Formula & Symmetry & Case & Functional & Remark & Result \\
\hline
Ba5Ca & P4/mmm & - & HSE06 & - & density of states N(E) averaged over approximately E$_F$ ± 0.4 eV 1.219 states/eV per atom \\
MnVCo$_6$Ga$_4$ & #12 & - & r2SCAN & doubtful & density of states N(E) averaged over approximately E$_F$ ± 0.4 eV 0.498 states/eV per atom; spin polarisation near the Fermi level 13.28 %; highest Γ-point phonon frequency of the simulation cell 306.8 cm-1; maximum site-projected spin moment 3.332 Bohr magnetons; enthalpy of mixing ΔH$_{mix}$ from the Cmmm end members MnCo$_3$Ga$_2$ and VCo$_3$Ga$_2$ -16.66 meV atom⁻¹ \\
Zr2Ti2CN & Cmmm & - & LAK & - & density of states N(E) averaged over approximately E$_F$ ± 0.4 eV 0.506 states/eV per atom \\
tungsten monohydride (WH) & #194 & - & r2SCAN & - & density of states N(E) averaged over approximately E$_F$ ± 0.4 eV 0.349 states/eV per atom \\
Sc$_2$Pd$_2$AgAu & #38 & - & r2SCAN+SOC & - & density of states N(E) averaged over approximately E$_F$ ± 0.4 eV 0.508 states/eV per atom; enthalpy of mixing ΔH$_{mix}$ from the I4mm end members ScPdAg and ScPdAu -7.895 meV atom⁻¹ \\
AlRu & #11 & fixed AlCu cell & r2SCAN & doubtful: a control may not isolate what it is meant to, or may not be quite as described & density of states N(E) averaged over approximately E$_F$ ± 0.4 eV 0.706 states/eV per atom; directionally averaged bare plasma frequency 5.081 eV; product of resistivity and electron mean free path, averaged over directions 8.560 10⁻¹⁶ Ω m² \\
Zr$_6$Cr$_3$Ir$_2$Au & #65 & - & TM & - & density of states N(E) averaged over approximately E$_F$ ± 0.4 eV 0.773 states/eV per atom; spin polarisation near the Fermi level -41.86 %; maximum site-projected spin moment 1.720 Bohr magnetons \\
ScTiCo$_2$ & #65 & - & r2SCAN & doubtful: two programs disagree under PBEsol & density of states N(E) averaged over approximately E$_F$ ± 0.4 eV 0.395 states/eV per atom \\
fluorite-type cobalt disilicide & - & - & HISS & - & density of states N(E) averaged over approximately E$_F$ ± 0.4 eV 0.213 states/eV per atom \\
Pd$_9$CdIn$_2$ & #164 & - & PBEsol & - & density of states N(E) averaged over approximately E$_F$ ± 0.4 eV 0.838 states/eV per atom \\
Zr$_2$Ge & #129 & - & r2SCAN+D3(BJ)-ATM+SOC & - & density of states N(E) averaged over approximately E$_F$ ± 0.4 eV 0.672 states/eV per atom \\
LaScMo$_{10}$ & #139 & - & SOGGA & - & density of states N(E) averaged over approximately E$_F$ ± 0.4 eV 0.721 states/eV per atom; enthalpy of mixing ΔH$_{mix}$ from the P4/mmm end members ScMo$_5$ and LaMo$_5$ 1.878 meV atom⁻¹ \\
YGe$_2$ & #70 & - & PBEsol & - & density of states N(E) averaged over approximately E$_F$ ± 0.4 eV 0.354 states/eV per atom; highest Γ-point phonon frequency of the simulation cell 235.2 cm-1 \\
TaGe2 & P6222 & - & HSE06 & - & density of states N(E) averaged over approximately E$_F$ ± 0.4 eV 0.263 states/eV per atom \\
SrCaPtAg & #5 & - & optPBE-vdW & - & density of states N(E) averaged over approximately E$_F$ ± 0.4 eV 0.429 states/eV per atom \\
Ir3Te8 & R-3 & - & mBEEF & - & density of states N(E) averaged over approximately E$_F$ ± 0.4 eV 0.304 states/eV per atom \\